r2SCAN+rVV10 predicts that a C atom (in a molecule with no bond to the surface; bonded to 2 O and C) of intact adsorbed CF3COOH on α-cristobalite SiO2(101) with OSiMe3 and OH coverages of 2.4 and 2.4 nm⁻² (adsorbed at an areal density of 0.61/nm²) (remark: one of several forms of this termination; at best metastable, as a reacted form is lower) has a smallest bond length d(C–O) of 1.21 angstrom, a longest C–O bond length of 1.31 angstrom, a C–C bond length of 1.55 angstrom and a height relative to the topmost heavy atom of the surface before adsorption of -0.8 angstrom.